Simulation summary

- hydrogen interstitial (H_i) in low-density amorphous InGaZnO4, density 4.75 g/cc, charge -1, with H bonded to In at 1.86 Å, Zn at 1.87 Å, In at 2.27 Å, and 2.41 Å from the nearest O: DFT-r2SCAN (remark: a learned potential made the glass; this method's wavenumbers just missed their lab check) ω_max of H (harmonic) 1321 cm⁻¹, Bader charge of the hydrogen atom -0.43 e
- electron-impact cracking of TaH2 gas to TaH⁺ + H + 2e⁻: r²SCAN-D4//ωB97X-D3(BJ) (remark: not checked against measurements; a ground state's spin is unsure) 0 K thermochemical threshold energy 10.12 eV
- gas-phase adduct of Ru(C6H6) with SiH2Cl2 preceding oxidative addition to form Ru(SiH2Cl)(C6H6)Cl, triplet: ωB97M-V//ωB97X-D3(BJ) (ωB97X-V for some structures) (remark: not checked against measurements) H − H(separated reactants) at 298 K -10.6 kJ/mol
- interstitial H in amorphous In-Ga oxide (In:Ga = 3:1), mean over sites: HISS (remark: a learned potential made the glass; not checked against measurements) minimum one-hop energy barrier, proton to another O atom, q = +1 0.65 eV
- the (100) surface of polar orthorhombic (Pca21) ZrO2, polar axis c, with water at a chemical potential of -1.0 eV from a free molecule's energy at 0 K, lowest termination found: r²SCAN+rVV10 (remark: not checked against measurements) water coverage 3.9 H2O per nm²
- baddeleyite-type hafnium(IV) oxide, vanadium at the hafnium position, charge +1, atom: Hf with 7 O at 2.03 to 2.20 Å, 3.9 Å from the defect: r²SCAN ΔSCF (remark: such values missed their lab check, which had only other elements; the frozen core may make Hf's shifts 10 to 20% too large) change in hafnium 4f binding energy from its perfect-crystal value 0.38 eV, Hf 4f BE shift due to initial-state effects, relative to the perfect lattice 0.42 eV, final-state relaxation contribution to the Hf 4f BE shift from the perfect-lattice value -0.04 eV
- gaseous Co(tmeda), name: (tetramethylethylenediamine)cobalt: ωB97M-V without VV10//ωB97X-D3(BJ) (remark: not checked against measurements; a ground state's spin is unsure) mean electronic polarisability at zero frequency 24.9 Å³
- Re(0001) at a terrace loading of 1.0 O/nm², etch step *ReO + *O → ReO2(g) (the Re is an adatom, and takes O from the terrace), 1.05 nm² cell: r²SCAN+rVV10 (remark: not checked against measurements; the open-shell product is less sure) highest overall barrier between any state and a later state, with the desorption step counted 5.83 eV
- N vacancy with added F near the interface of pseudomorphic Al0.25Ga0.75N on GaN(0001), 1.6 Å into the GaN from interface 1, the Ga face, (0001), of GaN against Al0.25Ga0.75N: DFT-r2SCAN (remark: one site in one model; not checked against measurements) passivation energy ΔE_pass w.r.t. molecular F2 at E_F − E_VBM = E_g/2 in GaN (< 0 if exothermic) -4.29 eV, passivation reaction energy (negative if exothermic) from HF, releasing 1/2 H2 (Fermi level at mid-gap of GaN) -1.47 eV
- NH3 adsorbed on the Si-terminated NbSi2(10-12) surface: rev-vdW-DF2 (remark: this method missed its lab check on binding energies) ΔG of adsorption at 200 °C and a pressure of 10 Pa, harmonic adsorbate model 0.29 eV, ΔG of adsorption at 300 °C and a pressure of 10 Pa, harmonic adsorbate model 0.51 eV, ΔG of adsorption at 400 °C and a pressure of 10 Pa, harmonic adsorbate model 0.74 eV
- Al/Ir-terminated IrAl(110) with adsorbed CH3N(CH2)CH2: RPBE//rev-vdW-DF2 (remark: the same calculation in rev-vdW-DF2 missed its lab check) energy of formation from CH4(g), NH3(g) and H2(g) 3.55 eV
- gas-phase abstraction Ru(dmpd)2 + CH3 → Ru(CH3C(CH2)CHC(CH2)CH2)(dmpd) + CH4, dmpd: 2,4-dimethylpentadienyl: transition-state theory with Eckart tunneling on PBE0-D3(BJ)//ωB97X-D3(BJ) (remark: not checked against measurements) common logarithm of the high-pressure limiting rate coefficient in cm³ molecule⁻¹ s⁻¹ at 100 °C -15.9, common logarithm of the high-pressure limiting rate coefficient in cm³ molecule⁻¹ s⁻¹ at 200 °C -15.4, common logarithm of the high-pressure limiting rate coefficient in cm³ molecule⁻¹ s⁻¹ at 300 °C -15.0, common logarithm of the high-pressure limiting rate coefficient in cm³ molecule⁻¹ s⁻¹ at 400 °C -14.7
- PF3 adsorbed on Rh(211), 1.07 nm² cell: rev-vdW-DF2 electron work function at a surface coverage of 0.9 nm⁻² 5.42 eV, mean Bader charge per adsorbate at 0.9 per nm² 0.04 e, electron work function at a surface coverage of 1.9 nm⁻² 5.60 eV, mean Bader charge per adsorbate at 1.9 per nm² 0.05 e, electron work function at a surface coverage of 2.8 nm⁻² 5.72 eV, mean Bader charge per adsorbate at 2.8 per nm² 0.07 e
- α-cristobalite SiO2(101) with 4.9 single silanols per nm², band of the bend of OH bonded to Si (one mode per cell) at the reacting site after the step O-H* + RuCp2 → O-Ru(C5H5)* + CpH, 1.6 nm² cell: r²SCAN+rVV10 (remark: not checked against measurements; the product may have lower forms) integrated IR absorption intensity per cell, polarised along the surface normal 38 km/mol
- gaseous YCl, name: yttrium monochloride: ωB97M-V without VV10//ωB97X-D3(BJ) (remark: not checked against measurements) mean electronic polarisability at zero frequency 19.3 Å³
- SiFI3(ads) → SiFI2(ads) + I(ads) on Si-terminated TaSi2(10-12): harmonic transition-state theory on rev-vdW-DF2 (remark: this method missed its lab check on barriers) log10 of the forward rate constant in s⁻¹ at 200 °C 11.3, log10 of the forward rate constant in s⁻¹ at 300 °C 11.6, log10 of the forward rate constant in s⁻¹ at 400 °C 11.7, log10 of the reaction probability per gas-surface collision at 300 °C -0.6
- polar dissociation of an isolated Pt(C2H4)(CO)2 molecule to Pt(C2H4)(CO)⁻ and CO⁺ by electron impact: B2GP-PLYP-D3(BJ)//ωB97X-D3(BJ) (remark: not checked against measurements) 0 K thermochemical threshold energy 14.75 eV
- amorphous Si3N4 with 4.3 NH2 and 4.3 NH per nm², carrying the product of RuO4 → RuO4* (with new covalent bonds), reaction RuO2(μ-O)2* + H2 → RuHO(OH)(μ-O)2*, 1.16 nm² cell, gas at 10 Pa: transition-state theory on optB88-vdW//r²SCAN+rVV10 (remark: not checked against measurements; a spin crossing wasn't calculated; its edge-sharing tetrahedra may be unusually reactive; its electronic state is in doubt; one patch of a glass that a learned potential made; the precursor's own reaction is doubtful; the product can fall back, so it assumes a further step that takes 1 s; the slab has a lower form; with estimated vibrations) log10 of the net rate per site in s⁻¹ at 150 °C, ignoring competing reactions -10.6, log10 of the net rate per site in s⁻¹ at 250 °C, ignoring competing reactions -10.6, log10 of the net rate per site in s⁻¹ at 350 °C, ignoring competing reactions -10.7, log10 of the net rate per site in s⁻¹ at 450 °C, ignoring competing reactions -10.7
- amorphous In-Ga-Zn oxide (In:Ga:Zn = 1:3:2), O atom (neighbours Ga at 1.87 Å (which has 5 O), Ga at 1.90 Å (4 O), Zn at 1.98 Å (4 O); 3.96 Å from the defect) at an O vacancy (charge +2; the missing O was bonded to 1 In, 1 Ga and 1 Zn; nearest metals In at 2.2 Å, Ga at 2.5 Å, Zn at 2.7 Å, Zn at 3.0 Å and Ga at 3.8 Å), 1 eV broadening, energy scale calibrated to ZnO's measured peak: r²SCAN with a full core hole (remark: such values missed their lab check; a learned potential made the glass; includes a lasting rearrangement of the glass) O K-edge absorption threshold (taken at a cross-section of 0.25 Mb) 532.41 eV, absorption-weighted mean photon energy ⟨E⟩ at the O K edge from 528 to 548 eV 538.84 eV, location of the 1st of 2 maxima in the O K-edge absorption cross-section 534.4 eV, position of the 2nd of 2 oxygen K-edge absorption peaks 541.7 eV
- Ge(100)-p(2×2) (clean, buckled dimers), surface Ge atom (bonded to 3 Ge, and to B of the adsorbate; 0.4 Å below the adsorbate-free surface's top heavy atom) beside reacted BCl3 (split into BCl2 (on Ge) and Cl (on Ge)), coverage 0.78 per nm²: r²SCAN ΔSCF on r²SCAN+rVV10 geometries (remark: its lab check passed, but had no case like this; a 3p hole stands in for the 3d one; other products may be lower) Ge 3d5/2 XPS peak position on a binding-energy scale zeroed at the adsorbate-free surface's vacuum level and calibrated with one measured line 33.82 eV, germanium 3d5/2 core-electron binding energy shift (ΔCEBE) from the same level in the substrate 0.02 eV, Ge 3d5/2 initial-state shift vs. the substrate line -0.11 eV, Ge 3d5/2 XPS shift due to final-state effects, measured from the substrate's own peak 0.13 eV
- bare Cu(111) surface relative to amorphous SiO2 with 4.1 OH nm⁻², initial uptake of MoCl5 after the inhibitor (dimethylamino)trimethylsilane (100 Pa; a layer with a one-molecule gap in each cell wherever it stays), precursor at 10 Pa: transition-state theory on r²SCAN+rVV10 (no better than guessing on published processes) (remark: this method missed its lab check on sticking probabilities; first steps on ideal surfaces, not a film's selectivity; one patch of a glass that a learned potential made; the slab has a lower form; this approach missed its lab check on selectivity) log10 of the uptake rate ratio of Cu(111) to SiO2 at 250 °C 6.2
- bismuth cluster containing 3 atoms, supported on titanium(0001), lowest form found, unreacted with the surface: DFT-PBEsol (remark: the same calculation in r2SCAN+rVV10 missed its lab check; the program warned about an electronic state; the slab's magnetism may be an artefact) binding energy per atom relative to isolated adatoms (positive = bound) 0.08 eV, detachment energy of one atom to an isolated adatom 0.14 eV, binding energy per atom relative to free atoms (positive = bound) 4.56 eV
- gaseous (tert-butylimido)tris(diethylamido)tantalum (Ta(NtBu)(NEt2)3), C atom (bonded to N and 3 C), isolated molecule: RPBE ΔSCF on r²SCAN+rVV10 geometries (remark: its lab check passed, but lacked some of these elements) C 1s BE (vs. E_vac, one-point calibration to experiment) 290.74 eV, C 1s core-level shift with respect to C bound to 4 H atoms in gaseous CH4 -0.10 eV
- Sn in place of one Mo atom 5.2 Å below the Mo(111) surface: rev-vdW-DF2 height of Sn relative to the top atomic plane of the clean surface -5.08 Å, Sn offset from the lattice site 0.11 Å, distance from the tin atom to its nearest molybdenum neighbor 2.75 Å, Bader effective charge of Sn -0.18 e, Δr_max (host atoms) 0.15 Å
- gas-phase reaction HfI4 → HfI3 + I: ωB97M(2)//PBE0-D3(BJ) (remark: not checked against measurements) BDE at 298 K 360.2 kJ/mol
- La-substituted wurtzite GaN (33.3% cation-site substitution), (0001) film at +1% biaxial strain, one quasi-random Ga32La16N48 cell, single domain: DFT-PBEsol (remark: not checked against measurements) stiffness matrix element C11 166 GPa, stiffness matrix element C12 94 GPa, stiffness matrix element C13 94 GPa, stiffness matrix element C33 189 GPa, stiffness matrix element C44 37 GPa
- anatase-phase TiO2 with 1 Mg substituted for Ti and 1 O atom removed in a cell of 12 formula units, lowest arrangement found, stress-free, space group P1, the ideal anatase cell's axes a ≤ b: DFT (LDA) (remark: the same calculation in PBEsol on the r2SCAN+rVV10 structure missed its lab check) a-axis high-frequency permittivity ε_∞ 6.21, ε_∞ along b 5.79, high-frequency dielectric constant along c 5.70
- gas-phase reaction GaF3(OMe2) → GaF3 + Me2O: ωB97M-V//PBE0-D3(BJ) (remark: this method missed its lab check) BDE at 298 K 124.7 kJ/mol, Gibbs energy change on reaction at 298 K and 1 bar 82 kJ/mol, Gibbs energy change on reaction at 500 K and 1 bar 51 kJ/mol, Gibbs energy change on reaction at 700 K and 1 bar 22 kJ/mol
- rutile tin(IV) oxide, Ru_i: DFT-r2SCAN (remark: the spin is unsure; a lower state may be missing) number of unpaired electrons in the +4 charge state 2, number of unpaired electrons in the +3 charge state 1, number of unpaired electrons in the +2 charge state 0.0, m_loc(Ru), q = +4, PAW-sphere projection 1.51 Bohr magnetons, m_loc(Ru), q = +3, PAW-sphere projection 0.83 Bohr magnetons
- diffusion of the interstitial O along the Σ3 (111)[1-10] symmetric tilt grain boundary in CsCl-type RuAl: DFT-PBEsol (remark: not checked against measurements) activation energy for migration along [1-10] 1.30 eV, activation energy for migration along [11-2] 1.30 eV, minimum migration barrier over directions, relative to the bulk value -0.08 eV, migration barrier in the easiest direction minus the bulk's, plus the segregation energy -0.97 eV
- clean W(110) surface, reaction SiH3(NSi2H6) → SiH2(NSi2H6)* + H* at a full inhibitor layer of aniline (bound by aniline → C6H6N* + ½ H2; 2.0 per nm²), 1.48 nm² cell, gas at 10 Pa: transition-state theory on rev-vdW-DF2//r²SCAN+rVV10 (remark: not checked against measurements; from a constrained structure, not a true saddle; with estimated vibrations) log10 of the fraction of impinging molecules that react at 250 °C 0.0
- clean Si(111)-2×2 with adatoms, band of the symmetric Si-H stretch of SiH3 bonded to Si (one mode per cell) at the reacting site after the step SiH4(g) → SiH3* + H* (at an adatom and the nearest rest atom (bare Si and bare Si)), 1.5 nm² cell: r²SCAN+rVV10 (remark: not checked against measurements; this method's intensities are noisy on Si and Ge, and weak ones by twofold or more; the product may have lower forms) integrated IR absorption intensity per cell, polarised along the surface normal 23 km/mol